DFT results

## cubic indium oxide, F interstitial (F_{i}), charge 0, spin 1/2, about C1 symmetry, nucleus: In with 5 O at 2.11 to 2.21 Å and 1 F at 2.12 Å, 3.16 Å from the atom with the most spin
r²SCAN on HSE06 geometries results
quadrupole coupling eQVzz/h of ¹¹⁵In: 217 MHz
net spin on the atom (in its Voronoi cell): -0.002 electrons

## gas-phase dissociative ionization e⁻ + WO2(OMe) → WO(OMe)⁺ + O + 2 e⁻
r²SCAN-D4//ωB97X-D3(BJ) results
remark: not checked against measurements; a ground state's spin is unsure
thermochemical threshold energy at 0 K: 15.06 eV

## tetragonal (P42/nmc) Hf0.75Zr0.25O2 with uncompensated O vacancies on 4.69% of the O sites, fully relaxed, single Hf24Zr8O61 SQS
r²SCAN+rVV10 results
remark: not checked against measurements
Hill bulk modulus: 199 GPa
Hill shear modulus: 66 GPa

## clean TiN (100) facet, ethanol adsorbed, 1.16 nm² periodic slab model
r²SCAN+rVV10 results
remark: not checked against measurements
molecular adsorption energy (negative if bound): -0.90 eV

## gas-phase dissociation Mo(MeCp)(CO)⁻ → Mo(CO)⁻ + MeCp
ωB97M-V//ωB97X-D3(BJ) results
remark: not checked against measurements; a ground state's spin is unsure; spin-contaminated
dissociation energy at 0 K: 3.86 eV

## elementary step cyclo[CCH2CH2CHCHCH2CH2CH]* + O* -> cyclo[CCCH2CH2CHCHCH2CH2]* + OH* on the Ru(0001) surface
harmonic transition-state theory on r²SCAN+rVV10//rev-vdW-DF2 results
remark: the same calculation in rev-vdW-DF2 missed its lab check on barriers
log10 of the forward rate constant in s⁻¹ (200 °C, per site at unit coverages): 1.1
log10 of the forward rate constant in s⁻¹ (300 °C, per site at unit coverages): 3.3
log10 of the forward rate constant in s⁻¹ (400 °C, per site at unit coverages): 4.8
log10 of the backward rate constant in s⁻¹ (300 °C, per site at unit coverages): 4.7

## polar orthorhombic (Pca21) ZrO2 with Lu on 3.12% of the cation sites and Nb on 3.12% of the cation sites, stress-free, one quasi-random Zr30LuNbO64 cell, single domain, axis 1 the long one and 3 along the polarization as counted from fluorite
r²SCAN+rVV10 results
remark: not checked against measurements
piezoelectric constant d33: -2.6 pm/V
piezoelectric constant d31: -3.0 pm/V
piezoelectric constant d32: -3.1 pm/V
piezoelectric constant d15: -3.1 pm/V
piezoelectric constant d24: 8.7 pm/V
piezoelectric constant d33,f of a clamped film (along c): -4.50 pm/V

## (100) HfF4, ligand transfer F* + Ga(NMe2)3 → NMe2* + GaF(NMe2)2, which hands NMe2 to a top Hf atom (originally bonded to 6 F), in-plane supercell area: 1.52 nm2
transition-state theory on ωB97M-V//r²SCAN+rVV10 results
remark: r2SCAN+rVV10 missed its lab check on barriers; a higher saddle may lie on the way; a lower path may exist; the products lie above the transition state
log10 of the rate constant of crossing the barrier in s⁻¹ (from the adsorbed state, 150 °C): 2.7
log10 of the rate constant of crossing the barrier in s⁻¹ (from the adsorbed state, 250 °C): 4.5
log10 of the rate constant of crossing the barrier in s⁻¹ (from the adsorbed state, 350 °C): 5.7

## gas-phase ion-pair dissociation e⁻ + IrCl(CO)2 → Ir(CO)2⁺ + Cl⁻ + e⁻
B2GP-PLYP-D3(BJ)//ωB97X-D3(BJ) results
remark: not checked against measurements; a ground state's spin is unsure
thermochemical threshold energy at 0 K: 9.00 eV

## OH-terminated 4H-SiC(0001) (one OH per surface Si atom), band of the antisymmetric C-H stretch of CH3 bonded to Si (6 modes per cell) at the reacting site after the step O-H* + SiMe3(NMe2) → O-SiMe3* + HNMe2, slab model with a cell area of 1.0 nm²
rev-vdW-DF2 results
remark: an idealized termination; the product may have lower forms
mean length of the stretching bonds: 1.102 Å

## gas-phase dissociative electron attachment e⁻ + InH2Ph → InH2⁻ + Ph
PBE0-D3(BJ)//ωB97X-D3(BJ) results
remark: not checked against measurements
thermochemical threshold energy at 0 K: 1.75 eV

## the reaction CO2* → CO* + O* on Mo(110) precovered with 10.7 O per nm², 1.12 nm² cell
harmonic transition-state theory on RPBE//rev-vdW-DF2 results
remark: the layer has a lower arrangement that the search missed; any barrier to entering the layer is left out
log10 of the reaction probability per collision from the gas (300 °C, if the layer doesn't block it): -8.8